DFT results

With SOGGA, we obtain for ScTi3Co6Ni2 [R3m] (remark: doubtful: it includes the strain energy of another functional's geometry) a formation energy referenced to the R3m phases of ScTi₃Co₈ and ScTi₃Ni₈ of 39.13 meV/atom.